Formula	System	Functional	Remark	Result
otherwise H-covered 4H-SiC(0001) with bilayer steps	reaction SiHCl3(g) → SiCl3* + H* (dissociative adsorption; SiCl3 goes to the C atom and H to the Si atom) at an atom of a step's edge and the lower terrace's nearest (bare C and bare Si), 2.62 nm² cell	r2SCAN+rVV10	-	formed Si-C bond length in the final state (FS) 1.93 angstrom; formed H-Si bond length in the final state (FS) 1.48 angstrom
Si(111) with one F bonded to every outermost Si atom	etch step (*Si)3SiF + CF2(g) → (*Si)2SiF-CF2-*Si (CF2 inserting into the Si-Si back bond), lateral cell area of 1.15 nm²	r2SCAN+rVV10	-	length of the new Si-C bond in the product (shorter of two) 1.85 Å; length of the new Si-C bond in the product (longer of two) 1.97 Å
amorphous SiO2 with 4.1 OH per nm²	etch step (*O)3SiF + CF2(g) → (*O)2SiF-CF2-*O (CF2 inserting into the Si-O back bond), at a site with one Si that starts bonded to F at 1.56, O at 1.61, O at 1.62 and O at 1.63 Å, whose 1.61 Å bond breaks, 1.45 nm² cell	r2SCAN+rVV10	one patch of a glass that a learned potential made; one site of one small amorphous model; the surface is metastable, as it has a lower form	equilibrium length of the product's new Si-C bond 1.89 angstrom; equilibrium length of the product's new O-C bond 1.37 angstrom